| crystal | space group | system | functional | remark | result |
|---|---|---|---|---|---|
| Ti₂CsCl₇ | P2₁/m | (100) slab, Cs-terminated, with Cl beneath | r2SCAN+U+rVV10 | - | surface energy γ 0.2 J/m2 |
| phi-In₂Ag | I4/mcm | (101) slab, In-terminated, with Ag beneath | DFT-r2SCAN | - | displacement of surface indium atoms away from the middle of the slab 0.08 Å |
| Y2Mo3O12 | P-421m | interstitial H | r2SCAN with HSE06 band edges | further charges may be stable | (+/0) CTL above the VBM 3.32 eV; (+/0) CTL below the CBM 1.70 eV |
| MoZrSc₂O₈ | Cmmm | (100) slab, O-terminated, with O beneath | DFT-r2SCAN | - | calculated electronic band gap of the surface 1.74 eV |
| Sr2CaBN3 | P4/mmm | (101) surface, ending in half a plane of Ca over Sr | DFT-r2SCAN | - | surface energy γ 1.0 J/m2 |
| Al₁₁O₁₅N | P1 | O vacancy defect, site at 0.5 1.0 0.25, multiplicity 1, Wyckoff letter a | DFT-HSE06 | further charges may be stable | (2+/+) CTL above the VBM 2.53 eV; (2+/+) CTL below the CBM 3.42 eV; (+/0) CTL above the VBM 2.91 eV; (+/0) CTL below the CBM 3.04 eV |
| inverse spinel SnMg₂O₄ | Imma | Sn-site vanadium | r2SCAN with HSE06 band edges | - | zero-phonon line energy E_ZPL for capture of an electron by the defect with charge +1 2.48 eV; reorganization energy for electron capture by the q = +1 defect 0.87 eV; mean phonon energy ħω for electron capture at q = +1 78 meV; Huang–Rhys factor (lower bound) for electron capture in the +1 charge state 11.1; classical barrier for nonradiative electron capture in the +1 charge state 0.75 eV; peak emission energy Eem for electron capture at charge +1 (if radiative) 1.61 eV |
| V₃IrO₉ | C2/c | O-site C, 8f lattice site located at 0.1, 0.39, 0.91 | r2SCAN with HSE06 band edges | further charges may be stable | (2+/+) CTL above the VBM 0.10 eV; (2+/+) CTL below the CBM 1.56 eV; (+/0) CTL above the VBM 0.82 eV; (+/0) CTL below the CBM 0.84 eV |